- *CH3N → *CH3 + *N over Ir(111): rev-vdW-DF2 C-N distance in the transition state (breaking bond) 1.91 Å, magnitude of the transition state's imaginary frequency (rigid slab) 553 cm-1, net Bader charge on the adsorbate in the transition state -0.54 e, zero-point correction to the forward barrier -0.10 eV
- amorphous multicomponent oxide with In, Ga and Zn cations in a mole ratio of 2:2:1, Ga atom (with a share of the trapped electrons; neighbours O at 1.84, 1.92 and 2.02 Å; nearest metal In at 2.64 Å; 3.41 Å from the defect) at interstitial H (charge -1; as a hydroxyl; nearest metals Ga at 2.7 Å, In at 2.7 Å, In at 2.8 Å, In at 2.9 Å and In at 3.1 Å): DFT (r2SCAN) (remark: such values missed their lab check; a learned potential made the glass; metals trap two of the electrons, and in HSE06 such forms are almost never as stable as charge +1; the sign means little, as η is near 1) quadrupole coupling C_Q of ⁷¹Ga 26.0 MHz, field-gradient asymmetry η 0.86